DFT results

Compound; Theory; Remark; E_ads(step foot) relative to the gas-phase atom (negative = exothermic) [eV]
a single Al adatom at a B step (with a triangular microfacet), with Cu in every second site of its edge, of Al(111); r²SCAN+rVV10; "this method missed its lab check on metal adatoms; the added element's arrangement is assumed"; -3.456
individual Mg adatom at the Ag(111) B-step with triangular microfacets; RPBE; the same calculation in r2SCAN+rVV10 missed its lab check on metal adatoms; -1.512